Computed values

monoclinic ordered Sn₀.₅Ge₀.₅Se₀.₅Te₀.₅ (Pm), nanosheet, 1L nanosheet
functional: DFT-PBE
hole mass (harmonic mean over directions): 0.138 m_e

ScSbSeTe2 (R3m)
functional: PBE+D3(BJ)
hole mass (harmonic mean over directions): 0.490 m_e

Sn2Ge2S3Te (Pm), sheet, 1 layer
functional: rev-vdW-DF2
hole mass (harmonic mean over directions): 0.796 m_e

monoclinic ordered Al₀.₈Ga₀.₂P₀.₆As₀.₄ (Cm)
functional: DFT-PBEsol
hole mass (harmonic mean over directions): 0.348 m_e

orthorhombic Cs₄HFI₂ (Cmmm)
functional: WC
remark: doubtful
hole mass (harmonic mean over directions): 5.512 m_e

HfPb2Si3N8 (C2)
functional: DFT-PBE
remark: doubtful: the gap is so narrow that the bands may be inverted
hole mass (harmonic mean over directions): 2.110 m_e

YInScAlN4 (P2/m)
functional: revPBE
remark: doubtful
hole mass (harmonic mean over directions): 0.701 m_e

trigonal Y₃Lu₂AlO₉ (P31m)
functional: DFT-PBEsol
hole mass (harmonic mean over directions): 1.058 m_e

triclinic ordered Sn₀.₁Ge₀.₁Si₀.₈ (P1)
functional: DFT-r2SCAN
hole mass (harmonic mean over directions): 0.202 m_e

rhombohedral YAlO₃ (R3̄c)
functional: DFT-PBEsol
hole mass (harmonic mean over directions): 0.933 m_e

CdI2-type SnSe₂, nanosheet, 4 ML
functional: PBE+D3(BJ)
hole mass (harmonic mean over directions): 1.115 m_e

monoclinic ordered Mg₀.₂₅Zn₀.₅Cd₀.₂₅O (Pm)
functional: DFT-r2SCAN
hole mass (harmonic mean over directions): 0.717 m_e
energy of mixing from MgZn3O4 and MgCd3O4 in the Pm structure: 21.51 meV/atom

rhombohedral B₂O₃ (R3̄c), nanosheet, 2 ML
functional: r2SCAN+rVV10
hole mass (harmonic mean over directions): 1.224 m_e

monoclinic BiSbTe₃ (P2/m), nanosheet, 2 ML
functional: PBE+D3(BJ)
hole mass (harmonic mean over directions): 0.196 m_e

tetragonal NbPO₅ (P4/nmm)
functional: LAK
hole mass (harmonic mean over directions): 2.017 m_e

rhombohedral Bi₃SbI₁₂ (R3)
functional: AM05
hole mass (harmonic mean over directions): 1.716 m_e

cubic ordered NaTa₀.₇₅Nb₀.₂₅O₃ (Im3̄m)
functional: DFT (LDA)
remark: doubtful
hole mass (harmonic mean over directions): 1.579 m_e

monoclinic Hf₂SnS₆ (C2/m)
functional: DFT (LDA)
hole mass (harmonic mean over directions): 0.898 m_e

triclinic Al₅InP₂As₃Sb (P1)
functional: DFT-r2SCAN
hole mass (harmonic mean over directions): 0.317 m_e
energy of mixing from Al6P2As3Sb and In6P2As3Sb in the Cm structure: -3.649 meV/atom

trigonal ordered In₀.₅Ga₀.₅Se (P3̄m1)
functional: r2SCAN+rVV10
hole mass (harmonic mean over directions): 0.246 m_e

orthorhombic LiCa₂Mg₂B₃N₆ (Fmmm)
functional: DFT (LDA)
hole mass (harmonic mean over directions): 0.805 m_e

MgCd3ZnTe5 (R3m)
functional: DFT-PBEsol
hole mass (harmonic mean over directions): 0.193 m_e
shear modulus (Hill average): 14.59 GPa
Young's modulus (Hill average): 39.19 GPa
elastic constant C11: 64.26 GPa
elastic constant C12: 31.30 GPa

rhombohedral NiTiCl₆ (R3), nanosheet, 1L nanosheet
functional: DFT-PBEsol
remark: doubtful
hole mass (harmonic mean over directions): 3.679 m_e

monoclinic ordered Sn₀.₇₅Si₀.₂₅S₂ (C2)
functional: DFT-PBE
hole mass (harmonic mean over directions): 1.055 m_e